First-principles data

RhBe (Pm-3m), (111) surface, ending in Rh over Be
functional: r2SCAN
WF: 4.36 eV

L12 Pt3Ag (Pm-3m), (110) surface, ending in half a plane of Pt over PtAg
functional: r2SCAN
WF: 5.12 eV

PdPt3V2 (001) (No. 25), Pt-terminated, with V, Pt and Pt beneath
functional: r2SCAN
WF: 5.10 eV

Ba12RhPd5 (C2/m), (001) surface, ending in 3 Ba over 3 Pd
functional: r2SCAN+rVV10
WF: 2.44 eV

YNi2B2C (I4/mmm), (101) surface, ending in half a plane of Y over Ni
functional: r2SCAN
WF: 2.52 eV

Mg2NiCu3 (R-3m), (10-11) surface, ending in half a plane of Mg over NiCu2
functional: r2SCAN
WF: 3.74 eV

CaYRh2Ga (Imm2), (001) surface, ending in Ca over Rh2Ga
functional: r2SCAN
WF: 2.24 eV

V4Co5Sb5 (I-4), (110) surface, ending in Sb over Co
functional: r2SCAN
WF: 4.47 eV

V2C (Pbcn), (010) surface, ending in V2C over V2C
functional: r2SCAN
WF: 3.67 eV

stannite-type copper zinc tin sulphide (110), Cu2S2-terminated, with ZnSnS2 beneath
functional: r2SCAN
WF: 5.74 eV
measured: Cu2ZnSnS4 (I-4): work function 4.68 eV (single crystal, slight residual surface contamination, XPS)

La3Mg3Y2 (013) (No. 71), Mg-terminated, with Mg and Mg beneath
functional: r2SCAN
WF: 3.40 eV

Ge3Rh2RuSc3 (011) (No. 38), Rh-terminated, with Ge beneath
functional: r2SCAN
WF: 4.42 eV